Simulation summary

With r2SCAN, with a core hole, we obtain for wolframite-type scandium tantalate (element: O) an average O 1s binding energy (core-hole method) of 527.75 eV and a span of 1s XPS binding energies over all oxygen sites of 0.00 eV.
Calculations on NiO4Te [P2_1/c] (element: O) with r2SCAN, with a core hole yield an average O 1s binding energy (core-hole method) of 529.65 eV and a span of 1s XPS binding energies over all oxygen sites of 0.84 eV.